{"compound": "Y at the Cu/TiN coincidence phase boundary with (111) planes facing each other and N-terminated TiN", "system": "area per solute 0.66 nm², supercell with 4:3 surface cells, rotation angle 30°, in-plane strains in TiN of -2.4% and -2.4%", "method": "r2SCAN", "remark": "not checked against measurements; an idealized interface, with no sites tried inside the TiN; may depend strongly on the coverage; the two sides sheared, so it depends on the coverage", "lowest segregation energy, referenced to a substitutional site in bulk Cu (negative values favour segregation) [eV]": -2.36}
{"compound": "La at the coincidence interface of Cu(111) with β-Si3N4(0001)", "system": "one solute atom per 0.50 nm², matched at 9:1 surface cells, rotated by 0°, Si3N4 strained by -0.3% and -0.3%", "method": "RPBE", "remark": "not checked against measurements; an idealized interface, with no sites tried inside the Si3N4", "lowest segregation energy, referenced to a substitutional site in bulk Cu (negative values favour segregation) [eV]": -3.24}
{"compound": "Hf at the Σ5 (210)[001] symmetric tilt grain boundary in fcc Cu", "system": "one solute atom per 0.86 nm²", "method": "RPBE", "remark": "the same calculation in r2SCAN missed its lab check", "lowest segregation energy, referenced to a substitutional site in bulk Cu (negative values favour segregation) [eV]": -0.75}
{"compound": "silicon at the coherent interface between copper (111) and bilayer hexagonal BN", "system": "area per solute 0.66 nm², supercell with 1:1 surface cells, rotation angle 0°, in-plane strains in BN of 0.7% and 0.7%", "method": "r2SCAN+rVV10", "remark": "not checked against measurements; an idealized interface, with no sites tried inside the BN", "lowest segregation energy, referenced to a substitutional site in bulk Cu (negative values favour segregation) [eV]": -0.41}
{"compound": "Re at the Cu/TaN coincidence phase boundary, (111) plane of Cu against the N-terminated (0001) plane of WC-type TaN", "system": "most open Cu site, solute density 1/0.66 nm⁻², coincidence cell 4:3, twist 30°, ε(TaN) = -0.6%, -0.6%", "method": "r2SCAN", "remark": "not checked against measurements; an idealized interface, with no sites tried inside the TaN", "energy of the segregated solute minus that of the solute on a substitutional site in bulk Cu [eV]": 0.04}
{"compound": "Hf at the coincidence interface between Cu(111) and bilayer graphene", "system": "most stable interstitial site, one solute atom per 0.66 nm², matched at 12:13 surface cells, rotated by 16.1°, graphene strained by -1.5% and -1.5%", "method": "r2SCAN+rVV10", "remark": "not checked against measurements; an idealized interface, with no sites tried inside the graphene", "energy of the segregated solute minus that of the solute on a substitutional site in bulk Cu [eV]": 1.11}
{"compound": "Mg impurity at the coincidence interface of (111)-oriented Cu and (110)-oriented W", "system": "Cu-site substitution 3.1 Å from the interfacial plane, one impurity atom per 1.11 nm², supercell of 10:8 surface unit cells, 5.3° in-plane rotation, -0.3% and -2.3% strain applied to W", "method": "r2SCAN", "remark": "not checked against measurements; an idealized interface, with no sites tried inside the W", "energy of the segregated solute minus that of the solute on a substitutional site in bulk Cu [eV]": -0.10}
{"compound": "Ga at the coincidence interface of Cu(111) with Si-terminated 3C-SiC(111)", "system": "substituting on the most open Cu site, one solute atom per 0.72 nm², matched at 13:9 surface cells, rotated by 13.9°, SiC strained by -1.4% and -1.4%", "method": "r2SCAN", "remark": "not checked against measurements; an idealized interface, with no sites tried inside the SiC", "energy of the segregated solute minus that of the solute on a substitutional site in bulk Cu [eV]": 0.14}